First-principles data

Calculations on La₃GeTe₂ [C2/c] with r²SCAN+rVV10 yield a plasma frequency of 3.14 eV, a rms Fermi velocity of 5.83 ×10⁵ m/s, a resistivity times mean free path of 29.6 ×10⁻¹⁶ Ω m², a lowest plasma frequency of 3.04 eV, a highest plasma frequency of 3.30 eV and a resistivity times mean free path along best axis of 26.7 ×10⁻¹⁶ Ω m². With r2SCAN meta-GGA, we obtain for ZnIr₂Ta [I4/mmm] a plasma frequency of 5.61 eV, a rms Fermi velocity of 8.37 ×10⁵ m/s, a resistivity times mean free path of 13.2 ×10⁻¹⁶ Ω m², a lowest plasma frequency of 2.99 eV, a highest plasma frequency of 8.75 eV and a resistivity times mean free path along best axis of 5.56 ×10⁻¹⁶ Ω m². With r2SCAN meta-GGA, we obtain for Sn₃Pt₄LaSr₂ [P-4m2] a plasma frequency of 3.26 eV, a rms Fermi velocity of 4.78 ×10⁵ m/s, a resistivity times mean free path of 23.4 ×10⁻¹⁶ Ω m², a lowest plasma frequency of 2.26 eV, a highest plasma frequency of 3.65 eV and a resistivity times mean free path along best axis of 18.9 ×10⁻¹⁶ Ω m². With r2SCAN meta-GGA, we obtain for Co₅Mn₂GeB₂ [P4/mbm] a plasma frequency of 2.72 eV, a rms Fermi velocity of 2.47 ×10⁵ m/s, a resistivity times mean free path of 17.9 ×10⁻¹⁶ Ω m², a lowest plasma frequency of 2.21 eV, a highest plasma frequency of 3.52 eV and a resistivity times mean free path along best axis of 10.9 ×10⁻¹⁶ Ω m². With r2SCAN meta-GGA, we obtain for Nb₄Ti₂C₃S₃ [C2/c] a plasma frequency of 3.79 eV, a rms Fermi velocity of 4.91 ×10⁵ m/s, a resistivity times mean free path of 17.5 ×10⁻¹⁶ Ω m², a lowest plasma frequency of 2.63 eV, a highest plasma frequency of 4.34 eV and a resistivity times mean free path along best axis of 13.8 ×10⁻¹⁶ Ω m². With r2SCAN meta-GGA, we obtain for Pd₃Mg₃Sc [R3m] a plasma frequency of 4.31 eV, a rms Fermi velocity of 6.13 ×10⁵ m/s, a resistivity times mean free path of 18.7 ×10⁻¹⁶ Ω m², a lowest plasma frequency of 4.22 eV, a highest plasma frequency of 4.47 eV and a resistivity times mean free path along best axis of 16.4 ×10⁻¹⁶ Ω m². With r2SCAN meta-GGA, we obtain for Ag₂Ca₃ [P4/mbm] a plasma frequency of 3.88 eV, a rms Fermi velocity of 4.73 ×10⁵ m/s, a resistivity times mean free path of 16.8 ×10⁻¹⁶ Ω m², a lowest plasma frequency of 3.80 eV, a highest plasma frequency of 4.03 eV and a resistivity times mean free path along best axis of 15.5 ×10⁻¹⁶ Ω m². With r2SCAN meta-GGA, we obtain for Ni₄As [I4/m] a plasma frequency of 4.72 eV, a rms Fermi velocity of 3.26 ×10⁵ m/s, a resistivity times mean free path of 7.73 ×10⁻¹⁶ Ω m², a lowest plasma frequency of 4.61 eV, a highest plasma frequency of 4.77 eV and a resistivity times mean free path along best axis of 7.27 ×10⁻¹⁶ Ω m².